Calculated properties

* SrY3Zn4 (P4/mmm), neutral vacant Y site (site 3 of 3), 32-atom host supercell, chemical potentials taken from the elemental phases: LDA (remark: doubtful: it includes the strain energy of another functional's geometry) formation energy 2.38 eV
* MgRh2NiC (P4/mmm), neutral vacant Rh site, 30-atom host supercell, chemical potentials taken from the elemental phases: optB88-vdW (remark: doubtful: it includes the strain energy of another functional's geometry) formation energy 1.05 eV
* CsAgSiAs2 (C2/m), neutral vacant As site, 30-atom host supercell, chemical potentials taken from the elemental phases: PET-OMat-S+D3(BJ) (machine-learned potential) formation energy 1.82 eV
* MgPb3SnS5 (Cm), neutral Mg interstitial, 30-atom cell, from the pure elements: r2SCAN formation energy 0.08 eV
* ScPd9Ag2 (P4/mmm), neutral Sc on the Pd site (site 3 of 4), 24-atom host supercell, chemical potentials taken from the elemental phases: HSE06 (remark: doubtful: it includes the strain energy of another functional's geometry) formation energy -3.23 eV
* Cs4ClI3 (Cmmm), neutral Cl interstitial, 32-atom cell, from the pure elements: r2SCAN+rVV10 formation energy 0.11 eV
* InAl3As3Sb (C2), neutral As on the Al site (next to 2 As and 2 Sb), 48-atom host supercell, chemical potentials taken from the elemental phases: PET-OMat-S (machine-learned potential) formation energy 1.55 eV
* Sn2Ge3SSe4 (Cm), neutral Ge vacancy (site 1 of 3), 30-atom cell, from the pure elements: HSE06 (remark: doubtful: it includes the strain energy of another functional's geometry) formation energy -0.21 eV
* Al3PAsSb (C2221), neutral vacant Sb site, 24-atom host supercell, chemical potentials taken from the elemental phases: PBEsol (remark: doubtful: it relaxed to a cell whose proportions differ from the given one's by over 8%) formation energy 3.13 eV
* AcCuTeO6 (P312), neutral Ac interstitial, 27-atom cell, from the pure elements: HSE06 (remark: doubtful: two programs disagree under PBEsol) formation energy -5.94 eV
* Mg2SiO4 (I-42d), neutral O vacancy, 56-atom cell, from the pure elements: MACE-MPA-0 (machine-learned potential) formation energy 6.37 eV
* TaZnAl2 (P4/mmm), neutral Ta on the Zn site, 32-atom host supercell, chemical potentials taken from the elemental phases: PBEsol formation energy 0.15 eV